[r²SCAN] TiRu2PtAl2 (space group Cmmm): atomic volume = 13.9 Å³/atom
[HSE06] monoclinic Y₂NBr₃ (space group #12): atomic volume = 28.8 Å³/atom